1. Sn substituting for Ti in amorphous TiB2, site-averaged: r2SCAN (remark: not checked against measurements; a learned potential made the glass; other atoms move most in some hops; some hops end in hardly any well; some hops differ from the host atom's; sites were chosen for an easy hop of the host's atom) relative activation energy for vacancy hopping vs Ti (barrier difference less binding) -1.17 eV
2. Li substituting for Ti in amorphous TiSi, site-averaged: RPBE on r²SCAN geometries (remark: not checked against measurements; a learned potential made the glass; only 2 sites gave a value; sites were chosen for an easy hop of the host's atom) relative activation energy for vacancy hopping vs Ti (barrier difference less binding) -0.69 eV
3. Ag on Ti's site in amorphous Ru50Ti50, mean over sites: r2SCAN (remark: this method missed its lab check; a learned potential made the glass; only 1 site gave a value; sites were chosen for an easy hop of the host's atom) relative activation energy for vacancy hopping vs Ti (barrier difference less binding) -0.50 eV